Calculated properties

Within DFT-PBE, Sn4Ag3Au2Ni3 (P2/m) is found to have a mean interatomic distance between gold and its 12 nearest neighbouring atoms of 2.944 Å.
Within DFT (LDA), AuAg2Li (Fmmm) is found to have a mean interatomic distance between gold and its 12 nearest neighbouring atoms of 2.793 Å.
Within DFT-PBEsol, Zn5Au2Mg5 (Pm) is found to have a mean interatomic distance between gold and its 12 nearest neighbouring atoms of 2.856 Å.